Calculated properties

compound	case	method	remark	distance from the K atom to its nearest neighbour, F (charge -1) [Å]	displacement of the K atom from the lattice site (charge -1) [Å]	distance from the K atom to its nearest neighbour, F (charge -2) [Å]	displacement of the K atom from the lattice site (charge -2) [Å]
rhombohedral AlF3	K on the Al site	HSE06	this charge state isn't settled	2.25	0.23	2.27	0.01